First-principles data

LaYTi2O6 (Pmc21) was studied in r2SCAN+U, where its lanthanum 5d occupation number per atom equals 1.2, its mean energy of the filled lanthanum 5d states measured from the valence band edge equals -5.28 eV, its lanthanum 4f occupation number per atom equals 0.2, its mean energy of the filled lanthanum 4f states measured from the valence band edge equals -4.14 eV, its yttrium 4d occupation number per atom equals 1.2 and its mean energy of the filled yttrium 4d states measured from the valence band edge equals -5.37 eV.